Computed values

When a Na-on-Ba substitution (site 1 of 3) in hexagonal perovskite Ba<sub>5</sub>Ta<sub>4</sub>O<sub>15</sub> (1 in 5) is calculated with PBEsol, the a is 5.730 Å, the lattice parameter c is 11.69 Å, the average bond length at the dopant site (12 nearest neighbors) is 2.830 Å and the atomic volume change ΔΩ/Ω<sub>0</sub> is -1.753 %.